Computed values

With HSE06, we obtain for Al on Zr's site next to Cl on O's site in monoclinic ZrO2 (P21/c) (charge -1, spin 1/2, on the O site with 3 Zr at a mean 2.09 Å, about C1 symmetry, nucleus: Zr with 7 O at 2.03 to 2.33 Å, 3.96 Å from the atom with the most spin) (remark: hardly checked against measurements for such a metal; much of the isotropic part may be the PAW potential's error; the isotropic part is numerically unsure by about 3 MHz; the orbital term is left out, and may be large; the isotropic part lacks core polarization) a ⁹¹Zr Fermi contact term A_iso of 5.40 MHz. Calculations on the complex formed by a Sr atom occupying a Hf lattice site and a N atom occupying an O lattice site in ordered Hf0.5Zr0.5O2 (Pc) (polar orthorhombic phase, Hf and Zr in alternate (001) planes, charge +2, spin 1/2, on the O site with 2 Hf and 1 Zr at a mean 2.11 Å, about C1 symmetry, nucleus: Zr with 7 O at 2.05 to 2.44 Å, 3.3 Å from the atom with the most spin) with r2SCAN on HSE06 geometries (remark: the isotropic part is numerically unsure by about 3 MHz; the isotropic part lacks core polarization; in a test radical the isotropic part was over 25% off the all-electron value) yield a ⁹¹Zr Fermi contact term A_iso of -14.4 MHz.